DFT results

Compound, Case, Functional, Remark, Shortest bond from adsorbate Cl to surface Cu [Å], Largest change in Si-Si bond length on adsorption [Å], Largest change in Si-Cl bond length on adsorption [Å]
Si2Cl6(ads) on clean Cu(100), "coverage 0.99 per nm², intact", r²SCAN+rVV10, "at best metastable, as a reacted form is lower in r2SCAN+rVV10", 3.02, 0.030, 0.009